[r2SCAN meta-GGA] LuTc2Si2 (space group I4/mmm) (remark: the magnetic order is undecided): magnetic moment = 0.10 μB/atom
[HSE06 hybrid DFT] matlockite-type BaIF (space group P4/nmm): formation energy from the elements = -3.08 eV/atom
[PET-MAD, harmonic (on a structure that the potential relaxed and DFT didn't)] SrRhN (space group No. 131), element: N: lowest Γ-point optical phonon frequency from a machine-learned potential (negative if imaginary) = 79 cm⁻¹, maximum phonon frequency at Γ from a machine-learned interatomic potential (no NAC) = 801 cm⁻¹, lowest phonon frequency at cell-doubling wavevectors from a machine-learning potential (negative if imaginary) = 41 cm⁻¹, most negative phonon frequency (MLIP, 0 if no imaginary modes) = 0 cm⁻¹, highest phonon wavenumber calculated with a machine-learning force field = 855 cm⁻¹, average phonon frequency from a machine-learning interatomic potential = 274 cm⁻¹
[DFT-LDA] Ir3Pt2B (space group No. 160): TD-DFT optical penetration depth δp at λ = 30.4 nm = 11.4 nm, TD-DFT optical penetration depth δp at λ = 58.4 nm = 3.8 nm, TDDFT reflectance at 30.4 nm = 2.84 %, TDDFT reflectance at 58.4 nm = 31.6 %
[r2SCAN meta-GGA] LiMnSe2 (space group No. 156): mass density = 3.80 g/cm3, E_compound − E_competing phases = 182 meV/atom, cohesive energy Ec = 3.31 eV/atom, Fermi-level density of states = 0.48 per eV per atom
[r²SCAN+rVV10] Sr2HgAs2 (space group No. 36): theoretical Kane energy at the minimum direct band gap = 1.09 eV
[GGA-PBE] RhBi2 (space group No. 140): mass density = 12.13 g/cm3, E_compound − E_competing phases = 91 meV/atom, cohesive energy Ec = 3.69 eV/atom, Fermi-level density of states = 0.66 per eV per atom [expt.: RhBi2 (β): density = 11.6 g/cm³ (pycnometric)]
[r²SCAN+rVV10] Ni2TaTe3 (space group No. 11): degree of current spin polarization (negative when minority-spin dominated) = 0.0 %, RMS Fermi velocity vF,rms = 2.99 10⁵ m/s, ωp,min over all directions = 0.65 eV, electron mean free path–resistivity product λρ_0 = 42.9 10⁻¹⁶ Ω m², resistivity times electron mean free path along the axis where the product is smallest = 18.1 10⁻¹⁶ Ω m², (ρλ)_max (worst axis) = 278.9 10⁻¹⁶ Ω m²
[PET-MAD, harmonic, on a structure that the potential relaxed and DFT didn't] La4Zn3As8 (space group No. 111): lowest Γ-point optical phonon frequency from a machine-learned potential (negative if imaginary) = 41 cm⁻¹, maximum phonon frequency at Γ from a machine-learned interatomic potential (no NAC) = 209 cm⁻¹, lowest phonon frequency at cell-doubling wavevectors from a machine-learning potential (negative if imaginary) = 30 cm⁻¹, most negative phonon frequency (MLIP, 0 if no imaginary modes) = -44 cm⁻¹, highest phonon wavenumber calculated with a machine-learning force field = 209 cm⁻¹
[HSE06+D3] Pb3Se2Br2 (space group No. 166): theoretical bandgap = 1.42 eV [expt.: Pb3Se2Br2 (cubic): band gap = 1.48 eV]
[HSE06 hybrid DFT] K2Na2Ag2Se3 (space group No. 107): theoretical minimum vertical gap between the valence and conduction bands = 1.63 eV, mass density = 4.04 g/cm3, E_compound − E_competing phases = 50 meV/atom
[r²SCAN+rVV10] LiCaSb (space group No. 62): principal EFG component Vzz at Ca = 1.00 10²¹ V/m², Ca quadrupolar asymmetry parameter ηQ = 0.33, highest nuclear quadrupole resonance frequency of calcium-43 = 0.21 MHz, magnitude of the ⁴³Ca quadrupole coupling constant (QCC) = 0.98 MHz
[PBEsol, for one domain at 0 K] SrAcAlO4 (space group I4mm): abs(d33) = 14.2 pC/N
[HSE06 hybrid DFT] La2O(IO3)(IO4) (space group Pca21): theoretical bandgap = 2.79 eV
[r²SCAN+rVV10] Rb2ZnS2 (space group No. 72): magnetic moment = 0.00 μB/atom
[r2SCAN meta-GGA] bismuth tantalate (space group No. 2): mass density = 9.23 g/cm3, E_compound − E_competing phases = 9 meV/atom, cohesive energy Ec = 6.02 eV/atom [expt.: BiTaO4 (phase not stated): density = 9.149 g/cm³ (from XRD lattice parameters)]